At the HSE06 level, an O vacancy holding one H in amorphous Ga-Zn oxide (Ga:Zn = 1:5) (average of 5 sites, each surrounded by 1 Ga + 2 Zn) (remark: a learned potential made the glass; not checked against measurements) shows a reaction energy per H of filling the vacancy from H2 gas (negative if favourable) (charge 0 when empty and +1 when filled, Fermi level at the conduction band minimum) of -0.24 eV and a reaction energy per H of filling the vacancy from H2 gas (negative if favourable) (charge +2 when empty and +1 when filled, Fermi level at the conduction band minimum) of -0.93 eV.
At the HISS level, an O vacancy binding two H atoms in amorphous In-Zn-O (In:Zn = 1:2) (mean across sites) (remark: a learned potential made the glass; not checked against measurements) shows a reaction energy per H of filling the vacancy from H2 gas (negative if favourable) (charge 0 when empty and 0 when filled, Fermi level at the conduction band minimum) of 0.26 eV and a reaction energy per H of filling the vacancy from H2 gas (negative if favourable) (charge +2 when empty and 0 when filled, Fermi level at the conduction band minimum) of -0.25 eV.
According to DD-PBE0, an O vacancy holding two H in amorphous In-Zn oxide (In:Zn = 1:3) (mean over sites) (remark: a learned potential made the glass; not checked against measurements) has a reaction energy per H of filling the vacancy from H2 gas (negative if favourable) (charge 0 when empty and 0 when filled, Fermi level at the conduction band minimum) of 0.18 eV and a reaction energy per H of filling the vacancy from H2 gas (negative if favourable) (charge +2 when empty and 0 when filled, Fermi level at the conduction band minimum) of 0.17 eV.
At the HSE06 level, an O vacancy holding one H in amorphous In-Zn oxide (In:Zn = 1:5) (mean over 6 sites with 4 Zn around the site) (remark: a learned potential made the glass; not checked against measurements) shows a reaction energy per H of filling the vacancy from H2 gas (negative if favourable) (charge 0 when empty and +1 when filled, Fermi level at the conduction band minimum) of -0.84 eV and a reaction energy per H of filling the vacancy from H2 gas (negative if favourable) (charge +2 when empty and +1 when filled, Fermi level at the conduction band minimum) of -0.37 eV.
According to HSE06, an O vacancy holding one H in amorphous Ga-Zn oxide (Ga:Zn = 2:1) (average of 11 sites, each surrounded by 2 Ga + 1 Zn) (remark: a learned potential made the glass; not checked against measurements) has a reaction energy per H of filling the vacancy from H2 gas (negative if favourable) (charge 0 when empty and +1 when filled, Fermi level at the conduction band minimum) of 0.09 eV.
At the HSE06 level, an O vacancy that has trapped two H in amorphous In–Ga–Zn oxide of composition In:Ga:Zn = 2:3:1 (mean across sites) (remark: a learned potential made the glass; not checked against measurements) shows a reaction energy per H of filling the vacancy from H2 gas (negative if favourable) (charge 0 when empty and 0 when filled, Fermi level at the conduction band minimum) of 0.27 eV and a reaction energy per H of filling the vacancy from H2 gas (negative if favourable) (charge +2 when empty and 0 when filled, Fermi level at the conduction band minimum) of 0.09 eV.
According to DD-PBE0, substitutional hydrogen on an oxygen site, H_O, in amorphous indium tin zinc oxide (In:Sn:Zn = 3:1:2) (mean across sites) (remark: a learned potential made the glass; not checked against measurements) has a reaction energy per H of filling the vacancy from H2 gas (negative if favourable) (charge 0 when empty and +1 when filled, Fermi level at the conduction band minimum) of -0.30 eV and a reaction energy per H of filling the vacancy from H2 gas (negative if favourable) (charge +2 when empty and +1 when filled, Fermi level at the conduction band minimum) of -0.28 eV.
According to HSE06 (relaxed in HSE06), substitutional hydrogen on an oxygen site, H_O, in amorphous indium gallium zinc oxide (In:Ga:Zn = 2:1:3) (mean across sites) (remark: a learned potential made the glass; not checked against measurements) has a reaction energy per H of filling the vacancy from H2 gas (negative if favourable) (charge 0 when empty and +1 when filled, Fermi level at the conduction band minimum) of -0.45 eV and a reaction energy per H of filling the vacancy from H2 gas (negative if favourable) (charge +2 when empty and +1 when filled, Fermi level at the conduction band minimum) of -0.43 eV.
According to HSE06, an O vacancy holding one H in amorphous In-Zn oxide (In:Zn = 1:1) (average of 3 sites, each surrounded by 3 In + 1 Zn) (remark: a learned potential made the glass; not checked against measurements) has a reaction energy per H of filling the vacancy from H2 gas (negative if favourable) (charge +2 when empty and +1 when filled, Fermi level at the conduction band minimum) of -0.13 eV.
According to HSE06, an O vacancy binding two H atoms in amorphous Ga-Zn-O (Ga:Zn = 1:1) (mean across sites) (remark: a learned potential made the glass; not checked against measurements) has a reaction energy per H of filling the vacancy from H2 gas (negative if favourable) (charge 0 when empty and 0 when filled, Fermi level at the conduction band minimum) of 0.10 eV and a reaction energy per H of filling the vacancy from H2 gas (negative if favourable) (charge +2 when empty and 0 when filled, Fermi level at the conduction band minimum) of -0.55 eV.
At the HSE06 level, an O vacancy holding one H in amorphous In2O3 (mean over 10 sites with 4 In around the site) (remark: a learned potential made the glass; not checked against measurements) shows a reaction energy per H of filling the vacancy from H2 gas (negative if favourable) (charge 0 when empty and +1 when filled, Fermi level at the conduction band minimum) of -0.75 eV.
At the HSE06 level, substitutional hydrogen on an oxygen site, H_O, in amorphous indium gallium zinc oxide (In:Ga:Zn = 1:4:1) (average of 3 sites, each surrounded by 2 Ga + 1 Zn) (remark: a learned potential made the glass; not checked against measurements) shows a reaction energy per H of filling the vacancy from H2 gas (negative if favourable) (charge 0 when empty and +1 when filled, Fermi level at the conduction band minimum) of 0.15 eV and a reaction energy per H of filling the vacancy from H2 gas (negative if favourable) (charge +2 when empty and +1 when filled, Fermi level at the conduction band minimum) of -0.82 eV.
At the DD-PBE0 level, an O vacancy that has trapped two H in amorphous In–Ga–Zn oxide of composition In:Ga:Zn = 1:3:2 (mean across sites) (remark: a learned potential made the glass; not checked against measurements) shows a reaction energy per H of filling the vacancy from H2 gas (negative if favourable) (charge 0 when empty and 0 when filled, Fermi level at the conduction band minimum) of 0.24 eV and a reaction energy per H of filling the vacancy from H2 gas (negative if favourable) (charge +2 when empty and 0 when filled, Fermi level at the conduction band minimum) of -0.53 eV.
According to DD-PBE0, H_O in a-InGaZnO₄ (cooling rate 3 K/ps) (mean across sites) (remark: a learned potential made the glass; not checked against measurements) has a reaction energy per H of filling the vacancy from H2 gas (negative if favourable) (charge 0 when empty and +1 when filled, Fermi level at the conduction band minimum) of 0.02 eV and a reaction energy per H of filling the vacancy from H2 gas (negative if favourable) (charge +2 when empty and +1 when filled, Fermi level at the conduction band minimum) of -1.10 eV.
At the HSE06 (relaxed in HSE06) level, substitutional hydrogen on an oxygen site, H_O, in amorphous indium gallium zinc oxide (In:Ga:Zn = 1:2:1) (mean across sites) (remark: a learned potential made the glass; not checked against measurements) shows a reaction energy per H of filling the vacancy from H2 gas (negative if favourable) (charge 0 when empty and +1 when filled, Fermi level at the conduction band minimum) of -0.25 eV and a reaction energy per H of filling the vacancy from H2 gas (negative if favourable) (charge +2 when empty and +1 when filled, Fermi level at the conduction band minimum) of -0.75 eV.
At the DD-PBE0 level, an O vacancy holding one H in amorphous In-Ga-Zn oxide (In:Ga:Zn = 10:1:1) (mean over sites) (remark: a learned potential made the glass; not checked against measurements) shows a reaction energy per H of filling the vacancy from H2 gas (negative if favourable) (charge 0 when empty and +1 when filled, Fermi level at the conduction band minimum) of -0.29 eV and a reaction energy per H of filling the vacancy from H2 gas (negative if favourable) (charge +2 when empty and +1 when filled, Fermi level at the conduction band minimum) of -0.34 eV.
At the HSE06 (relaxed in HSE06) level, substitutional hydrogen on an oxygen site, H_O, in amorphous indium gallium zinc oxide (In:Ga:Zn = 1:3:6) (mean across sites) (remark: a learned potential made the glass; not checked against measurements) shows a reaction energy per H of filling the vacancy from H2 gas (negative if favourable) (charge 0 when empty and +1 when filled, Fermi level at the conduction band minimum) of -0.26 eV and a reaction energy per H of filling the vacancy from H2 gas (negative if favourable) (charge +2 when empty and +1 when filled, Fermi level at the conduction band minimum) of -0.68 eV.
According to r2SCAN, an O vacancy that has trapped two H in amorphous In–Ga–Zn oxide of composition In:Ga:Zn = 3:1:2 (mean across sites) (remark: a learned potential made the glass; not checked against measurements) has a reaction energy per H of filling the vacancy from H2 gas (negative if favourable) (charge 0 when empty and 0 when filled, Fermi level at the conduction band minimum) of 0.26 eV and a reaction energy per H of filling the vacancy from H2 gas (negative if favourable) (charge +2 when empty and 0 when filled, Fermi level at the conduction band minimum) of 0.46 eV.
At the HSE06 level, substitutional hydrogen on an oxygen site, H_O, in amorphous indium gallium zinc oxide (In:Ga:Zn = 3:2:1) (average of 3 sites, each surrounded by 3 In + 1 Ga) (remark: a learned potential made the glass; not checked against measurements) shows a reaction energy per H of filling the vacancy from H2 gas (negative if favourable) (charge +2 when empty and +1 when filled, Fermi level at the conduction band minimum) of -0.23 eV.
According to HISS, an O vacancy binding two H atoms in amorphous Ga-Zn-O (Ga:Zn = 5:1) (mean across sites) (remark: a learned potential made the glass; not checked against measurements) has a reaction energy per H of filling the vacancy from H2 gas (negative if favourable) (charge 0 when empty and 0 when filled, Fermi level at the conduction band minimum) of 0.21 eV and a reaction energy per H of filling the vacancy from H2 gas (negative if favourable) (charge +2 when empty and 0 when filled, Fermi level at the conduction band minimum) of -0.78 eV.
At the HSE06 (relaxed in HSE06) level, an O vacancy that has trapped two H in amorphous In–Ga–Zn oxide of composition In:Ga:Zn = 3:1:1 (mean across sites) (remark: a learned potential made the glass; not checked against measurements) shows a reaction energy per H of filling the vacancy from H2 gas (negative if favourable) (charge 0 when empty and 0 when filled, Fermi level at the conduction band minimum) of 0.24 eV.
At the r2SCAN level, an O vacancy holding two H in amorphous In-Ga oxide (In:Ga = 1:5) (mean over sites) (remark: a learned potential made the glass; not checked against measurements) shows a reaction energy per H of filling the vacancy from H2 gas (negative if favourable) (charge 0 when empty and 0 when filled, Fermi level at the conduction band minimum) of 0.03 eV and a reaction energy per H of filling the vacancy from H2 gas (negative if favourable) (charge +2 when empty and 0 when filled, Fermi level at the conduction band minimum) of -0.07 eV.
According to HSE06, substitutional hydrogen on an oxygen site, H_O, in amorphous indium gallium zinc oxide (In:Ga:Zn = 2:1:2) (mean across sites) (remark: a learned potential made the glass; not checked against measurements) has a reaction energy per H of filling the vacancy from H2 gas (negative if favourable) (charge 0 when empty and +1 when filled, Fermi level at the conduction band minimum) of -0.54 eV and a reaction energy per H of filling the vacancy from H2 gas (negative if favourable) (charge +2 when empty and +1 when filled, Fermi level at the conduction band minimum) of -0.58 eV.